Calculations on Al<sub>2</sub>CoTi in Fm-3m, #225 (P = 4.5 GPa) with r²SCAN yield an electronic DOS in a window of about ±0.2 eV centered on the Fermi energy of 0.765 states/eV per atom, a mean Fermi speed of 2.677 10⁵ m/s and a spin polarization P close to the Fermi level of 60.38 %.
With PBE, we obtain for Cu<sub>4</sub>Hf<sub>3</sub>Ge<sub>2</sub> in P-62m, #189 (uniaxial [11-20] strain of +2.4%) an electronic DOS in a window of about ±0.2 eV centered on the Fermi energy of 0.373 states/eV per atom.